Computed values

With PET-OMAD-S (machine-learned potential), we obtain for Sn2SiSeS3 in Cm, monoclinic a ΔEf of -0.49 eV per atom.